Ce2GeBr2 (No. 166) | r2SCAN+rVV10 | magnetic moment per atom: 0.00 μB per atom
Ca6Ag2AuN (No. 14) | DFT (r2SCAN) | gold electric field gradient (Vzz): -2.43 ×10²¹ V/m² | electric field gradient asymmetry η at the gold nucleus: 0.83 | absolute value of the nuclear quadrupole coupling constant of gold: 32.1 MHz | frequency of the uppermost Au NQR line: 17.8 MHz
La5CuBi3 (No. 193) | r2SCAN+rVV10 | pressure dependence ∂νi/∂P of the highest-frequency vibration: 2.6 cm-1/GPa | Grüneisen constant of the highest-frequency vibration: 1.10
amorphous Zr–O (33.3 at.% Zr and 66.7 at.% O), Fe in an interstitial position | hybrid DFT (HSE06) (remark: this method failed its lab check; a learned potential made the glass) | σ[ε(+4/+3)] over sites, level referenced to the VBM: 0.29 eV
La5Mg2Ru3 (No. 199) | DFT (r2SCAN) | G: 10.9 GPa | Young's modulus: 30.8 GPa | universal anisotropy factor AU: 2.8
monoclinic arsenic triselenide (010) on a cubic lead selenide (110) substrate | r2SCAN+rVV10 with HSE06 band edges (remark: this method missed its lab check) | conduction band lineup (As2Se3 measured from PbSe): 0.60 eV
AgCuHgGeS4 (No. 82) | GW (G₀W₀@HSE06) | calculated band gap Eg: 1.32 eV
CsAuUS3 (Cmcm) | r2SCAN+rVV10 | gold electric field gradient (Vzz): -17.9 ×10²¹ V/m² | electric field gradient asymmetry η at the gold nucleus: 0.13